Computed values

1. orthorhombic Zn$_{2}$SeS (Pmc2$_{1}$): PBEsol onset of strong absorption (10 per μm) 3.278 eV, reflectance at 589 nm 23.39 %, refractive index at 589 nm 2.865, extinction coefficient at 589 nm 0.146, refractive index at 193 nm 2.562, extinction coefficient at 193 nm 2.191
2. tetragonal copper gallium ditelluride (CuGaTe$_{2}$) (P-4m2): B1WC onset of strong absorption (10 per μm) 1.706 eV, reflectance at 589 nm 34.21 %, refractive index at 589 nm 3.495, extinction coefficient at 589 nm 1.021, refractive index at 193 nm 1.681, extinction coefficient at 193 nm 1.943; vs expt.: CuGaTe2 (I-42d): refractive index 2.83 (at 2480 nm)
3. hexagonal RbKNaBi (P6$_{3}$mc): HSEsol onset of strong absorption (10 per μm) 1.753 eV, reflectance at 589 nm 38.33 %, refractive index at 589 nm 3.293, extinction coefficient at 589 nm 1.711, refractive index at 193 nm 0.789, extinction coefficient at 193 nm 0.802
4. triclinic LaY$_{5}$Sc$_{2}$O$_{12}$ (P1): r2SCAN onset of strong absorption (10 per μm) 5.431 eV, reflectance at 589 nm 11.47 %, refractive index at 589 nm 2.024, extinction coefficient at 589 nm 0.000, refractive index at 193 nm 2.686, extinction coefficient at 193 nm 0.835
5. tetragonal Tl$_{4}$CdHgSi$_{2}$Se$_{8}$ (P-42m), on the lattice of Tl4CdHgSi2Te8: r2SCAN onset of strong absorption (10 per μm) 1.940 eV, reflectance at 589 nm 28.14 %, refractive index at 589 nm 3.105, refractive index at 193 nm 1.695, extinction coefficient at 193 nm 1.595
6. InWN3 (Pmc21), on the lattice of YWN3: HSE06 onset of strong absorption (10 per μm) 2.475 eV, reflectance at 589 nm 35.07 %, refractive index at 589 nm 3.881, extinction coefficient at 589 nm 0.294, refractive index at 193 nm 2.253, extinction coefficient at 193 nm 1.734
7. wolframite indium orthotantalate (P2/c): mBEEF onset of strong absorption (10 per μm) 4.662 eV, reflectance at 589 nm 13.88 %, refractive index at 589 nm 2.188, extinction coefficient at 589 nm 0.000, refractive index at 193 nm 2.197, extinction coefficient at 193 nm 1.458
8. tetragonal Mg$_{2}$Ti$_{2}$Ir$_{2}$InAl (P-4m2), +0.5% biaxial strain in the (001) plane: GW (G0W0@PBEsol) onset of strong absorption (10 per μm) 1.693 eV, reflectance at 589 nm 56.56 %, refractive index at 589 nm 6.159, extinction coefficient at 589 nm 2.336, refractive index at 193 nm 1.491, extinction coefficient at 193 nm 2.399
9. rhombohedral SiNH$_{6}$F (R3m), at 1 GPa: B3PW91 onset of strong absorption (10 per μm) 8.543 eV, reflectance at 589 nm 4.361 %, refractive index at 589 nm 1.528, extinction coefficient at 589 nm 0.000, refractive index at 193 nm 1.686, extinction coefficient at 193 nm 0.000
10. monoclinic Si$_{3}$GeC$_{6}$ (Cm), +2.4% uniaxial strain along [100], other dimensions held: PBEsol onset of strong absorption (10 per μm) 3.312 eV, reflectance at 589 nm 26.62 %, refractive index at 589 nm 3.131, extinction coefficient at 589 nm 0.046, refractive index at 193 nm 3.510, extinction coefficient at 193 nm 2.320
11. monoclinic Ag$_{2}$CdSiS$_{2}$Se$_{2}$ (C2), -0.8% biaxial strain in the (001) plane: PBEsol onset of strong absorption (10 per μm) 2.266 eV, reflectance at 589 nm 27.54 %, refractive index at 589 nm 3.161, extinction coefficient at 589 nm 0.367, refractive index at 193 nm 2.093, extinction coefficient at 193 nm 1.819
12. scheelite-type SrZnF$_{4}$, +1.5% biaxial strain in the (100) plane, other dimensions held: HSE06 onset of strong absorption (10 per μm) 8.315 eV, reflectance at 589 nm 3.095 %, refractive index at 589 nm 1.427, extinction coefficient at 589 nm 0.000, refractive index at 193 nm 1.516, extinction coefficient at 193 nm 0.000; vs expt.: unstrained SrZnF4 (I41/a): refractive index 1.455 (at 589 nm, mean index of uniaxial crystal)